Relaxed structures from a DFT study of these cases:
- C on O's site with added F near the interface of amorphous SiO2 on amorphous InGaZnO4
- C on O's site near the interface of amorphous SiO2 on amorphous InGaZnO4

They can include metastable forms and reference structures, such as a clean host or a free molecule. Learned potentials proposed many of the starting structures, and made any amorphous part.

A periodic cell (CFGa20In20O149Si35Zn20, charge +3), relaxed in r2SCAN:
246
Lattice="11 0 0 0 11 0 0 0 26.3236" pbc="T T T"
O 4.744 10.232 0.128
Si 9.349 10.053 0.17
O 7.656 9.904 0.259
O 6.754 1.844 0.368
Zn 8.882 2.111 0.501
O 1.572 7.429 0.478
O 9.801 0.51 0.568
O 4.672 3.675 0.572
Zn 0.433 5.773 0.626
Ga 6.304 0.116 0.731
O 2.175 2.442 0.745
O 2.077 10.337 0.794
In 5.381 5.741 0.872
O 9.51 6.009 0.996
O 6.493 7.499 1.193
O 10.03 8.988 1.223
In 8.509 7.588 1.737
Ga 0.993 8.686 1.822
Zn 3.042 3.803 1.961
O 9.141 3.173 2.121
In 1.911 0.924 2.174
O 1.115 4.661 2.196
O 6.092 10.775 2.513
Zn 4.691 9.326 2.613
O 4.343 5.333 2.675
Ga 10.773 3.513 2.837
O 2.861 8.403 2.776
O 0.196 7.381 3.024
O 0.798 10.16 3.143
O 6.085 2.757 3.197
Zn 7.92 2.303 3.255
O 3.537 10.912 3.303
O 0.546 1.947 3.401
O 3.223 2.538 3.508
O 8.206 8.482 3.605
Zn 3.788 6.948 3.707
Ga 5.574 4.419 3.767
Zn 7.449 10.222 3.83
O 7.027 5.551 3.872
Zn 0.931 5.802 3.888
In 5.053 1.16 4.03
Ga 2.338 9.74 4.091
O 8.604 0.766 4.197
O 5.235 8.2 4.267
O 10.445 4.387 4.503
In 10.06 8.077 4.577
In 10.675 0.509 4.659
Zn 6.919 7.348 4.775
O 2.561 6.063 4.959
Ga 2.556 2.112 5.171
In 8.455 4.775 5.184
O 6.252 10.87 5.308
O 1.736 0.487 5.465
O 4.851 4.488 5.477
O 7.295 3.097 5.695
O 8.709 6.831 5.706
O 2.806 8.965 5.657
O 10.575 9.691 5.669
O 4.231 1.744 5.973
O 0.326 6.881 5.951
Zn 5.107 9.302 5.956
In 7.88 1.127 6.311
O 1.871 3.468 6.347
Zn 10.821 3.458 6.324
Ga 3.232 4.856 6.278
O 10.046 1.68 6.394
Ga 2.042 7.435 6.383
Ga 5.753 3.492 6.794
O 6.305 7.955 6.964
Ga 9.996 6.425 7.137
O 9.392 4.645 7.177
In 2.075 10.373 7.259
O 3.283 6.351 7.434
Zn 10.088 9.709 7.493
O 8.262 10.427 7.516
O 4.322 10.076 7.645
Ga 4.536 0.917 7.704
O 6.17 1.808 7.699
O 3.993 3.801 7.891
O 6.479 4.938 7.858
Zn 5.3 6.609 7.966
O 1.644 8.44 7.984
Ga 7.525 8.82 8.022
O 9.289 7.895 8.236
O 2.747 1.156 8.345
Zn 10.252 1.484 8.428
Ga 2.345 2.953 8.359
O 0.326 10.827 8.426
O 8.499 2.348 8.696
Ga 7.987 4.184 8.726
O 0.268 6.044 8.716
O 0.519 3.09 8.776
In 2.308 6.965 9.327
Ga 6.826 1.61 9.504
O 4.506 7.578 9.625
O 5.026 0.724 9.737
Ga 10.763 4.451 9.729
O 6.966 9.181 9.734
Zn 4.758 4.042 9.769
Ga 10.011 7.088 9.809
In 4.869 9.614 9.822
O 9.071 5.222 9.864
O 6.588 3.442 10.119
Zn 0.786 9.792 10.082
O 3.05 3.07 10.221
O 3.474 5.584 10.617
O 0.797 7.852 10.599
O 2.687 9.993 10.694
In 3.026 1.083 10.755
O 10.339 10.793 10.891
O 7.555 0.835 11.015
In 8.428 9.91 11.115
O 0.535 5.076 11.318
O 6.722 6.562 11.267
O 9.258 7.846 11.273
O 9.786 2.758 11.514
Ga 4.536 6.871 11.482
Zn 2.305 4.248 11.55
In 7.74 2.725 11.975
Ga 10.668 1.184 12.076
C 7.5 6.746 12.093
O 4.778 8.638 12.115
O 1.44 1.779 12.176
In 0.254 7.105 12.499
O 3.85 0.493 12.6
O 5.724 2.525 12.626
Zn 10.573 4.076 12.717
F 7.372 4.566 12.943
In 2.891 9.496 12.867
O 7.587 9.534 13.027
O 4.507 5.786 13.115
O 2.269 7.148 13.246
Si 4.941 1.333 13.444
O 9.873 0.16 13.485
O 2.282 4.443 13.503
Zn 8.445 7.869 13.643
O 10.144 5.716 13.665
Ga 5.778 9.263 13.696
O 10.322 8.489 13.763
O 1.288 10.268 13.828
Si 3.039 5.85 13.912
O 5.955 0.198 13.984
Zn 7.91 0.255 14.094
O 8.207 2.19 14.106
O 10.835 2.784 14.144
In 5.558 4.08 14.093
In 1.97 2.34 14.212
Si 10.766 9.986 14.23
O 4.159 2.349 14.471
O 6.452 7.728 14.484
O 4.067 9.309 14.633
Si 9.473 2.651 15.045
Si 9.709 5.591 15.243
O 8.52 6.703 15.432
O 6.288 5.211 15.537
O 3.361 5.832 15.494
O 9.119 4.138 15.579
Si 6.858 6.686 15.66
O 10.311 10.105 15.786
O 1.783 2.046 16.164
O 10.989 5.887 16.153
Si 3.994 9.723 16.227
O 9.726 1.644 16.273
O 5.363 10.523 16.466
O 7.864 10.901 16.463
O 2.707 10.608 16.58
Si 9.478 0.113 16.738
O 4.328 3.795 16.884
Si 3.514 5.189 17.011
O 6.527 7.321 17.091
O 4.085 8.422 17.154
Si 6.485 0.261 17.32
Si 2.352 1.055 17.275
O 6.198 1.86 17.283
O 2.014 4.954 17.565
Si 0.533 5.608 17.656
Si 4.888 2.64 17.889
O 3.703 1.558 18.038
O 4.365 6.104 18.039
Si 5.163 7.51 17.951
O 0.625 7.067 18.337
O 9.84 10.839 18.265
O 1.242 0.869 18.423
O 10.519 4.64 18.464
O 6.52 10.681 18.826
Si 10.832 0.761 19.179
O 10.013 2.154 19.299
O 5.354 3.284 19.293
O 5.716 8.174 19.322
O 2.651 8.163 19.677
Si 10.311 3.668 19.751
Si 1.203 7.44 19.79
Si 5.892 9.68 19.947
O 3.139 4.046 20.397
O 4.374 10.054 20.382
O 0.202 8.459 20.542
O 0.1 0.097 20.613
O 0.667 3.567 20.602
Si 4.727 3.952 20.62
O 1.383 6.077 20.63
O 9.131 4.237 20.726
O 5.236 5.478 20.848
Si 3.354 8.926 20.933
Si 1.793 4.588 21.078
O 6.77 9.754 21.289
Si 0.596 9.783 21.404
O 2.187 9.718 21.722
O 4.072 7.764 21.835
O 5.054 3.065 21.93
Si 5 6.464 22.109
Si 8.864 4.008 22.305
O 7.603 3.045 22.536
O 6.474 6.965 22.51
O 1.934 4.609 22.68
O 6.106 0.859 22.81
O 10.869 9.782 22.824
Si 6.782 10.389 22.8
Si 6.151 2.455 22.944
O 8.899 8.044 22.915
O 10.225 3.466 22.987
O 8.549 5.413 23.134
O 8.358 10.613 23.157
O 4.357 5.551 23.319
Si 7.851 6.895 23.3
Si 9.451 9.475 23.475
Si 2.918 5.011 23.878
O 6.074 9.441 23.882
O 5.787 2.883 24.477
Si 10.61 3.408 24.563
O 2.314 6.308 24.657
O 0.759 2.303 24.827
O 2.982 3.669 24.814
O 7.573 6.94 24.914
O 2.86 9.038 25.047
O 9.719 9.421 25.06
O 3.015 0.873 25.158
O 10.924 4.872 25.23
O 9.145 3.115 25.255
Si 2.268 2.326 25.436
In 8.726 5.215 25.603
Si 2.744 7.513 25.641
In 6.117 8.433 25.619
Si 3.155 10.411 25.892
Si 5.97 3.166 26.055
O 4.297 7.188 26.101
O 6.896 4.508 26.311

A periodic cell (CFGa20In20O149Si35Zn20, charge +2, net moment 1 μB), relaxed in r2SCAN:
246
Lattice="11 0 0 0 11 0 0 0 26.3236" pbc="T T T"
O 6.88 4.52 0.009
Si 9.339 10.058 0.139
O 4.722 10.238 0.141
O 7.641 9.924 0.196
O 6.737 1.854 0.383
O 9.782 0.516 0.543
Zn 8.856 2.115 0.542
O 1.559 7.428 0.489
O 4.652 3.691 0.595
Zn 0.432 5.765 0.614
Ga 6.294 0.12 0.722
O 2.152 2.439 0.746
O 2.057 10.344 0.803
In 5.381 5.761 0.905
O 9.516 5.992 1
O 6.534 7.495 1.176
O 10.01 8.99 1.192
In 8.544 7.568 1.782
Ga 0.979 8.686 1.843
Zn 3.018 3.814 1.961
O 9.106 3.184 2.147
In 1.894 0.932 2.189
O 1.101 4.667 2.187
O 6.085 10.783 2.499
Zn 4.654 9.34 2.6
O 4.303 5.352 2.671
Ga 10.753 3.524 2.836
O 2.791 8.414 2.797
O 0.122 7.385 3.015
O 6.063 2.778 3.181
O 0.769 10.169 3.155
Zn 7.899 2.311 3.309
O 3.525 10.906 3.296
O 0.507 1.949 3.388
O 3.194 2.529 3.494
O 8.194 8.489 3.624
Zn 3.753 6.963 3.714
Ga 5.542 4.437 3.755
O 6.996 5.573 3.845
Zn 7.42 10.219 3.831
Zn 0.913 5.827 3.88
In 5.041 1.169 4.005
Ga 2.311 9.767 4.121
O 8.592 0.748 4.203
O 5.205 8.217 4.208
O 10.434 4.416 4.49
In 10.046 8.103 4.609
In 10.667 0.504 4.666
Zn 6.883 7.355 4.784
O 2.532 6.082 4.958
In 8.428 4.783 5.149
Ga 2.565 2.138 5.184
O 6.215 10.871 5.295
O 1.766 0.494 5.443
O 4.811 4.513 5.452
O 7.283 3.083 5.671
O 8.721 6.814 5.689
O 2.816 8.978 5.684
O 10.643 9.688 5.707
Zn 5.051 9.313 5.922
O 4.27 1.805 5.961
O 0.336 6.905 5.973
In 7.865 1.112 6.314
O 1.837 3.474 6.344
Zn 10.818 3.478 6.29
Ga 3.194 4.871 6.281
O 10.043 1.7 6.363
Ga 2.036 7.464 6.429
Ga 5.688 3.45 6.737
O 6.248 7.92 6.85
Ga 10.017 6.404 7.132
O 9.367 4.628 7.156
In 2.099 10.405 7.266
O 3.23 6.356 7.449
O 8.285 10.369 7.429
Zn 10.111 9.653 7.538
Ga 4.546 0.945 7.708
O 6.18 1.8 7.714
O 4.341 10.108 7.657
O 6.46 4.904 7.789
O 3.957 3.808 7.859
Ga 7.469 8.794 7.899
Zn 5.269 6.601 7.951
O 1.647 8.477 8.066
O 9.143 7.815 8.207
O 2.783 1.191 8.325
Zn 10.306 1.472 8.347
Ga 2.313 2.969 8.414
O 0.358 10.823 8.405
Ga 7.988 4.098 8.558
O 8.509 2.262 8.681
O 0.178 6.133 8.809
O 0.483 3.084 8.851
In 2.207 6.904 9.364
Ga 6.851 1.563 9.557
O 4.577 7.582 9.583
O 6.956 9.19 9.626
Zn 4.776 4.099 9.689
Ga 9.68 6.785 9.714
O 5.113 0.739 9.83
In 4.841 9.628 9.84
O 8.965 5.037 9.891
O 6.59 3.435 10.037
Ga 10.606 4.093 10.132
Zn 0.952 9.768 10.057
O 3.082 3.1 10.223
O 3.534 5.571 10.495
O 2.822 10.192 10.772
O 10.354 10.67 10.766
In 3.136 1.194 10.899
In 8.486 9.785 10.903
O 1.474 8.061 11.041
O 7.745 0.91 11.132
O 9.52 7.778 11.176
O 9.81 2.888 11.433
O 0.584 5.084 11.363
O 6.772 6.532 11.387
Ga 4.524 6.893 11.405
Zn 2.478 4.334 11.569
Ga 10.531 1.186 11.782
In 7.726 3.016 11.811
O 1.264 1.75 11.989
O 4.735 8.691 12.029
C 7.515 6.734 12.23
In 0.221 7.083 12.423
O 5.808 2.678 12.649
O 7.564 9.445 12.747
In 2.693 9.146 12.776
O 3.601 1.14 12.988
Zn 0.245 4.156 13.098
F 7.598 4.659 13.082
O 4.412 6.064 13.055
O 9.829 0.258 13.321
Zn 7.829 0.393 13.304
O 2.274 4.5 13.474
O 5.929 0.156 13.563
Si 5.069 1.538 13.566
O 2.079 7.18 13.555
Ga 5.728 9.284 13.558
O 10.203 5.714 13.711
Zn 8.456 7.991 13.694
O 10.313 8.583 13.651
O 1.25 10.404 13.787
Si 3.053 5.891 13.945
In 1.781 1.57 14.045
O 8.121 2.243 14.141
Si 10.681 10.083 14.115
O 10.831 2.682 14.2
O 4.014 9.379 14.523
O 6.559 7.973 14.589
In 6.427 3.663 14.681
O 5.001 2.245 14.996
Si 9.452 2.632 15.046
Si 9.704 5.602 15.251
O 9.028 4.143 15.532
O 6.249 5.425 15.526
O 3.378 5.82 15.525
O 8.563 6.759 15.462
Si 6.902 6.846 15.71
O 10.236 10.199 15.661
O 2.087 2.084 15.931
Si 4.019 9.783 16.122
O 10.975 5.773 16.195
O 9.64 1.67 16.313
O 5.358 10.658 16.321
O 2.708 10.622 16.538
O 7.847 10.829 16.648
Si 9.431 0.112 16.731
O 4.437 3.863 17.013
Si 3.545 5.207 17.022
O 4.163 8.516 17.092
Si 2.446 1.121 17.16
O 6.578 7.413 17.172
Si 6.443 0.274 17.33
O 6.296 1.898 17.394
O 2.051 4.922 17.601
Si 0.557 5.535 17.684
Si 4.943 2.648 17.945
O 3.761 1.554 18.011
O 4.339 6.192 18.04
Si 5.16 7.574 17.954
O 1.24 1.109 18.222
O 9.985 10.795 18.197
O 0.598 7.01 18.346
O 10.551 4.56 18.497
O 6.299 10.686 18.828
Si 10.932 0.775 19.083
O 10.017 2.088 19.342
O 5.361 3.217 19.398
O 5.625 8.187 19.379
O 2.592 8.13 19.715
Si 10.315 3.604 19.787
Si 1.141 7.407 19.804
Si 5.774 9.696 19.99
O 3.12 4.08 20.402
O 0.365 0.072 20.455
O 0.13 8.437 20.532
O 4.268 10.03 20.493
O 0.659 3.521 20.663
Si 4.697 3.931 20.672
O 9.109 4.178 20.726
O 1.297 6.053 20.664
O 5.256 5.437 20.896
Si 3.291 8.849 21.002
Si 1.767 4.579 21.106
O 6.701 9.798 21.301
Si 0.577 9.765 21.365
O 2.114 9.562 21.843
O 4.032 7.687 21.869
O 4.956 3.056 22.005
Si 5.004 6.428 22.148
Si 8.82 3.983 22.306
O 7.533 3.05 22.54
O 6.468 6.976 22.517
O 1.942 4.613 22.702
O 10.723 9.934 22.698
Si 6.681 10.388 22.83
O 6.02 0.863 22.863
O 8.887 8.06 22.898
Si 6.088 2.458 22.985
O 10.171 3.427 22.999
O 8.54 5.412 23.099
O 8.243 10.611 23.226
Si 7.858 6.894 23.288
O 4.378 5.525 23.372
Si 9.393 9.511 23.454
Si 2.923 5 23.907
O 5.96 9.414 23.878
O 5.761 2.899 24.515
Si 10.58 3.399 24.571
O 2.321 6.301 24.681
O 0.738 2.3 24.825
O 2.968 3.655 24.831
O 7.591 6.94 24.901
O 9.747 9.448 25.022
O 2.84 9.036 25.06
O 2.991 0.866 25.155
O 10.905 4.873 25.209
O 9.125 3.117 25.285
Si 2.243 2.316 25.443
In 8.71 5.216 25.619
In 6.124 8.429 25.625
Si 2.739 7.514 25.662
Si 3.136 10.41 25.903
Si 5.951 3.179 26.09
O 4.291 7.204 26.13

A periodic cell (CFGa20In20O149Si35Zn20, charge +2, net moment 1 μB), relaxed in r2SCAN:
246
Lattice="11 0 0 0 11 0 0 0 26.3236" pbc="T T T"
O 6.872 4.548 0.014
Si 9.329 10.086 0.14
O 4.718 10.269 0.127
O 7.632 9.952 0.197
O 6.726 1.885 0.39
O 9.77 0.548 0.531
O 1.553 7.456 0.481
Zn 8.846 2.15 0.558
O 4.64 3.725 0.592
Zn 0.423 5.795 0.606
Ga 6.287 0.149 0.72
O 2.145 2.466 0.737
O 2.055 10.368 0.8
In 5.372 5.794 0.9
O 9.506 6.027 0.991
O 6.529 7.526 1.177
O 10.003 9.025 1.199
In 8.539 7.599 1.787
Ga 0.978 8.714 1.835
Zn 3.017 3.845 1.95
In 1.901 0.961 2.183
O 9.104 3.21 2.167
O 1.105 4.703 2.18
O 6.08 10.804 2.496
Zn 4.656 9.362 2.602
O 4.311 5.387 2.674
Ga 10.758 3.561 2.835
O 2.797 8.434 2.795
O 0.127 7.414 3.012
O 6.06 2.812 3.174
O 0.767 10.19 3.154
O 3.523 10.928 3.293
O 0.515 1.983 3.383
Zn 7.899 2.356 3.352
O 3.191 2.553 3.473
O 8.202 8.525 3.629
Zn 3.756 6.99 3.729
Ga 5.552 4.473 3.752
Zn 7.418 10.254 3.835
O 7.005 5.612 3.862
Zn 0.933 5.866 3.881
In 5.04 1.198 3.995
Ga 2.312 9.785 4.117
O 8.597 0.772 4.211
O 5.21 8.245 4.214
O 10.448 4.463 4.484
In 10.67 0.529 4.648
In 10.067 8.157 4.604
Zn 6.897 7.394 4.796
O 2.545 6.103 4.974
Ga 2.552 2.167 5.161
In 8.442 4.829 5.16
O 6.216 10.912 5.291
O 1.764 0.519 5.427
O 4.817 4.537 5.451
O 7.302 3.107 5.639
O 8.752 6.865 5.695
O 2.797 8.997 5.685
O 10.66 9.727 5.731
O 4.25 1.832 5.936
Zn 5.067 9.343 5.913
O 0.367 6.974 5.972
In 7.887 1.148 6.333
O 10.081 1.732 6.334
O 1.849 3.499 6.342
Zn 10.836 3.516 6.276
Ga 3.203 4.888 6.29
Ga 2.06 7.49 6.48
Ga 5.704 3.479 6.72
O 6.258 7.936 6.852
O 9.4 4.666 7.137
Ga 10.058 6.445 7.114
In 2.062 10.43 7.247
O 8.265 10.363 7.403
O 3.245 6.36 7.475
Zn 10.08 9.688 7.55
O 4.33 10.133 7.611
Ga 4.512 0.971 7.669
O 6.144 1.827 7.674
O 6.509 4.916 7.75
O 3.977 3.821 7.875
Ga 7.472 8.794 7.921
Zn 5.314 6.588 7.952
O 1.732 8.52 8.133
O 2.754 1.2 8.306
Zn 10.32 1.499 8.307
O 9.133 7.815 8.257
Ga 2.327 2.987 8.415
O 0.336 10.835 8.437
O 8.483 2.22 8.54
Ga 8.007 4.066 8.541
O 0.499 3.076 8.84
O 0.233 6.221 8.792
In 2.35 6.941 9.439
Ga 6.796 1.609 9.493
Ga 9.666 6.64 9.643
O 4.6 7.578 9.572
O 6.909 9.247 9.621
Zn 4.82 4.069 9.724
In 4.789 9.629 9.748
O 5.051 0.752 9.771
O 9.053 4.895 9.86
O 6.644 3.446 10.017
Zn 0.904 9.702 10.02
O 3.072 3.097 10.229
Ga 10.634 3.936 10.22
O 3.777 5.572 10.639
O 2.827 10.109 10.749
O 10.243 10.489 10.796
In 3.125 1.154 10.875
O 7.628 0.962 11.024
O 1.321 8.008 11.043
In 8.252 9.988 10.99
O 6.954 6.688 11.137
O 9.104 7.293 11.263
O 9.794 2.723 11.393
O 0.626 4.992 11.395
Ga 4.963 6.83 11.434
Zn 2.561 4.371 11.561
Ga 10.51 1.04 11.787
In 7.714 2.921 11.905
C 7.907 7.01 11.885
O 1.255 1.558 11.951
O 4.808 8.6 12.104
O 5.662 2.663 12.489
In 0.281 6.973 12.506
In 2.755 9.106 12.733
O 7.568 9.549 12.905
O 3.593 1.02 12.97
F 7.431 4.69 12.972
Zn 0.367 4.1 13.172
O 4.587 5.865 13.199
O 9.86 0.156 13.35
Si 5.029 1.567 13.548
O 2.358 4.47 13.483
O 2.219 7.124 13.489
O 10.253 8.469 13.573
Ga 5.732 9.304 13.641
O 5.917 0.214 13.7
O 10.249 5.627 13.72
Zn 8.319 7.846 13.664
Zn 7.858 0.32 13.786
O 1.252 10.233 13.807
In 1.754 1.389 14.031
O 8.215 2.213 13.974
Si 3.12 5.847 13.982
Si 10.668 9.936 14.102
O 10.888 2.602 14.159
In 5.71 4.211 14.175
O 3.999 9.345 14.546
O 6.534 7.963 14.686
O 4.876 2.465 14.861
Si 9.464 2.603 14.962
Si 9.721 5.559 15.262
O 9.133 4.086 15.527
O 8.585 6.723 15.465
O 6.315 5.386 15.647
O 3.4 5.788 15.567
O 10.196 10.05 15.65
Si 6.936 6.825 15.783
O 2.084 1.952 15.903
O 9.648 1.578 16.189
O 10.998 5.811 16.191
Si 4.007 9.728 16.15
O 5.305 10.664 16.321
O 7.81 10.821 16.514
O 2.68 10.514 16.612
Si 9.413 0.05 16.665
O 4.363 3.826 17.053
Si 3.538 5.196 17.09
O 4.234 8.459 17.1
Si 2.426 1.041 17.175
Si 6.432 0.252 17.297
O 6.656 7.381 17.262
O 6.261 1.857 17.397
O 2.031 4.969 17.647
Si 0.533 5.577 17.695
Si 4.919 2.611 17.949
O 3.736 1.507 18.017
Si 5.214 7.534 17.999
O 4.372 6.163 18.085
O 1.204 1.057 18.22
O 9.91 10.8 18.164
O 0.563 7.053 18.351
O 10.521 4.599 18.495
O 6.37 10.607 18.779
Si 10.87 0.77 19.056
O 9.992 2.112 19.292
O 5.338 3.183 19.407
O 5.638 8.156 19.432
O 2.582 8.159 19.694
Si 10.287 3.621 19.768
Si 1.137 7.427 19.804
Si 5.804 9.687 19.981
O 0.256 0.074 20.447
O 3.099 4.054 20.4
O 4.291 10.049 20.447
O 0.629 3.536 20.649
O 1.313 6.059 20.637
O 0.131 8.438 20.561
Si 4.678 3.922 20.668
O 9.085 4.183 20.718
O 5.219 5.439 20.88
Si 3.292 8.889 20.967
Si 1.751 4.58 21.093
O 6.715 9.832 21.296
Si 0.562 9.788 21.363
O 4.015 7.719 21.848
O 2.121 9.64 21.789
O 4.942 3.07 22.015
Si 4.981 6.45 22.121
Si 8.806 4.005 22.301
O 7.519 3.075 22.547
O 6.452 6.989 22.485
O 1.921 4.634 22.691
O 10.746 9.929 22.723
Si 6.695 10.415 22.827
O 6.022 0.883 22.874
O 8.868 8.085 22.894
Si 6.078 2.479 22.992
O 10.154 3.45 23
O 8.529 5.439 23.085
O 8.258 10.641 23.217
Si 7.834 6.917 23.271
O 4.356 5.556 23.353
Si 9.394 9.527 23.457
Si 2.905 5.026 23.893
O 5.978 9.428 23.867
O 5.749 2.922 24.521
Si 10.565 3.425 24.571
O 2.309 6.326 24.673
O 0.725 2.328 24.822
O 2.956 3.682 24.82
O 7.561 6.956 24.885
O 9.73 9.458 25.029
O 2.977 0.892 25.148
O 2.832 9.063 25.052
O 10.893 4.902 25.204
O 9.114 3.147 25.294
Si 2.232 2.343 25.435
In 8.697 5.248 25.611
In 6.119 8.458 25.622
Si 2.731 7.54 25.652
Si 3.129 10.437 25.895
Si 5.942 3.208 26.094
O 4.284 7.232 26.121

A periodic cell (CFGa20In20O149Si35Zn20, net moment 1 μB), relaxed in r2SCAN:
246
Lattice="11 0 0 0 11 0 0 0 26.3236" pbc="T T T"
O 6.871 4.556 0.031
O 7.615 9.971 0.149
Si 9.31 10.08 0.099
O 4.73 10.3 0.084
O 9.744 0.557 0.426
O 6.707 1.905 0.389
O 1.538 7.484 0.509
Zn 8.841 2.161 0.617
O 4.619 3.773 0.567
Zn 0.449 5.791 0.593
Ga 6.281 0.167 0.705
O 2.149 2.507 0.712
O 2.074 10.427 0.793
In 5.4 5.813 0.952
O 9.545 6.042 0.989
O 6.629 7.493 1.176
O 9.99 9.046 1.176
In 8.632 7.577 1.911
Ga 0.932 8.728 1.892
Zn 3.008 3.884 1.969
In 1.912 1.008 2.183
O 9.07 3.274 2.169
O 1.093 4.754 2.194
O 6.09 10.804 2.47
O 4.321 5.413 2.702
Zn 4.651 9.381 2.654
O 2.736 8.457 2.807
Ga 10.72 3.633 2.858
O 10.992 7.472 3.074
O 0.75 10.244 3.129
O 6.03 2.875 3.15
O 0.456 2.021 3.286
O 3.543 10.932 3.28
O 3.159 2.533 3.414
Zn 7.886 2.526 3.46
O 8.198 8.578 3.672
Ga 5.599 4.537 3.795
Zn 3.693 7.014 3.751
Zn 7.453 10.323 3.828
O 7.066 5.649 3.888
Zn 0.849 5.923 3.931
In 5.059 1.223 3.965
Ga 2.281 9.851 4.121
O 8.59 0.868 4.205
O 5.177 8.24 4.21
O 10.415 4.535 4.505
In 10.675 0.634 4.641
Zn 6.884 7.425 4.838
In 10.017 8.202 4.773
O 2.473 6.153 4.968
Ga 2.595 2.216 5.16
O 6.214 10.925 5.243
O 1.785 0.563 5.351
In 8.472 4.954 5.358
O 4.835 4.625 5.471
O 7.339 3.2 5.566
O 2.693 9.021 5.673
O 8.665 6.956 5.807
O 10.556 9.88 5.75
O 4.308 1.909 5.871
Zn 5.085 9.357 5.896
O 0.283 7.043 6.088
O 1.885 3.588 6.199
In 7.961 1.256 6.32
O 10.132 1.872 6.303
Ga 3.198 4.955 6.295
Zn 10.907 3.661 6.366
Ga 2.002 7.53 6.523
Ga 5.698 3.527 6.732
O 6.255 7.963 6.846
In 2.047 10.482 7.216
O 9.485 4.807 7.319
O 3.264 6.438 7.423
Ga 10.079 6.645 7.468
O 4.311 10.135 7.518
O 8.151 10.552 7.519
Ga 4.569 0.963 7.619
O 6.194 1.861 7.559
Zn 10.04 9.869 7.627
O 6.55 4.918 7.769
O 3.995 3.895 7.892
Ga 7.534 8.821 7.87
Zn 5.382 6.625 8.043
O 2.798 1.258 8.101
O 9.257 8.144 8.174
O 1.715 8.605 8.176
Zn 10.395 1.644 8.334
O 0.375 10.983 8.415
O 8.541 2.271 8.461
Ga 2.446 2.979 8.512
O 0.604 3.233 8.713
Ga 7.97 4.069 8.705
O 0.497 6.143 8.697
Ga 6.928 1.419 9.323
In 2.384 6.966 9.429
O 4.463 7.601 9.523
O 5.127 0.698 9.572
Ga 10.853 4.696 9.604
O 6.901 9.052 9.585
In 4.836 9.608 9.681
Zn 4.914 4.107 9.819
O 6.666 3.24 9.979
O 9.022 4.938 9.991
Zn 1.05 9.73 10.008
O 3.221 2.991 10.261
O 3.61 5.529 10.609
O 6.46 6.09 10.704
O 7.718 0.6 10.783
In 8.511 9.592 10.847
O 2.984 10.185 10.77
O 10.436 10.449 10.822
In 3.455 1.158 11.143
Ga 8.196 6.25 11.083
O 9.378 7.63 11.074
O 1.517 8.048 11.087
O 0.658 4.941 11.245
Ga 4.891 6.716 11.363
O 9.664 2.522 11.478
Zn 2.436 4.223 11.537
Ga 10.631 0.975 11.827
In 7.581 2.438 11.854
O 1.344 1.671 11.975
O 4.77 8.438 12.136
O 5.465 2 12.164
In 0.175 6.932 12.246
Zn 10.47 3.929 12.536
F 7.002 4.224 12.735
O 7.564 9.355 12.748
In 2.732 8.968 12.757
O 8.498 6.093 13.019
O 4.529 5.738 13.198
O 3.518 0.854 13.302
O 9.936 0.048 13.382
O 2.118 6.877 13.437
O 2.457 4.16 13.487
C 9.704 5.575 13.459
Si 5.06 1.317 13.587
Ga 5.754 9.108 13.612
Zn 7.943 0.078 13.68
Zn 8.496 7.972 13.731
O 10.37 8.37 13.674
O 1.346 10.122 13.792
O 5.973 10.986 13.819
Si 3.039 5.644 13.934
In 1.823 2.03 14.003
O 8.16 2.005 13.985
O 10.784 2.766 14.122
Si 10.807 9.862 14.133
In 5.645 4.266 14.285
O 4.046 9.137 14.589
O 6.732 7.913 14.693
O 5.145 2.399 14.762
Si 9.392 2.522 14.939
Si 9.611 5.413 15.317
O 3.37 5.62 15.532
O 8.939 3.956 15.584
O 6.316 5.417 15.727
O 10.265 9.973 15.68
O 8.649 6.634 15.83
Si 7.014 6.822 15.876
O 2.102 2.062 15.972
O 0.036 5.514 16.078
Si 3.983 9.666 16.135
O 9.688 1.5 16.158
O 5.299 10.574 16.363
O 2.681 10.534 16.525
O 7.838 10.73 16.544
Si 9.446 10.978 16.645
O 4.424 3.743 17.023
Si 2.428 1.032 17.137
Si 3.545 5.09 17.06
O 4.11 8.447 17.182
Si 6.452 0.153 17.302
O 6.577 7.461 17.284
O 6.279 1.761 17.432
Si 0.551 5.438 17.608
O 2.055 4.843 17.657
O 3.738 1.449 18.021
Si 4.937 2.527 17.952
O 4.354 6.093 18.047
Si 5.13 7.508 18.007
O 1.216 1 18.203
O 0.575 6.949 18.213
O 9.915 10.75 18.163
O 10.53 4.532 18.486
O 6.372 10.516 18.793
Si 10.881 0.72 19.031
O 10.007 2.06 19.296
O 5.315 3.123 19.413
O 5.553 8.084 19.47
O 2.553 8.097 19.617
Si 1.104 7.367 19.675
Si 10.291 3.569 19.765
Si 5.755 9.626 19.984
O 0.263 0.03 20.43
O 3.082 4.024 20.438
O 0.09 8.393 20.415
O 4.235 10.002 20.43
O 1.266 6.022 20.55
O 0.617 3.505 20.678
Si 4.663 3.866 20.674
O 9.073 4.121 20.704
O 5.227 5.376 20.874
Si 3.25 8.81 20.907
Si 1.725 4.579 21.088
Si 0.522 9.701 21.29
O 6.646 9.793 21.311
O 2.067 9.519 21.743
O 3.966 7.645 21.796
O 4.929 3.012 22.02
Si 4.963 6.408 22.091
Si 8.784 3.958 22.288
O 7.509 3.007 22.528
O 6.423 6.971 22.451
O 1.88 4.73 22.684
O 10.707 9.826 22.653
Si 6.665 10.369 22.84
O 5.999 0.841 22.934
O 8.835 8.03 22.865
Si 6.067 2.442 23.009
O 10.127 3.424 23.008
O 8.481 5.395 23.037
Si 7.797 6.869 23.247
O 8.241 10.594 23.181
O 4.345 5.538 23.339
Si 9.366 9.469 23.425
Si 2.888 5.047 23.893
O 5.978 9.363 23.876
O 5.752 2.942 24.52
Si 10.545 3.426 24.58
O 2.342 6.333 24.729
O 0.711 2.332 24.814
O 2.94 3.676 24.767
O 7.537 6.91 24.857
O 9.708 9.415 24.994
O 2.975 0.909 25.114
O 2.831 9.073 25.069
O 10.89 4.912 25.182
O 9.108 3.161 25.327
Si 2.223 2.353 25.419
In 8.693 5.259 25.648
Si 2.741 7.565 25.706
In 6.155 8.448 25.663
Si 3.136 10.465 25.891
Si 5.929 3.231 26.1
O 4.291 7.268 26.194
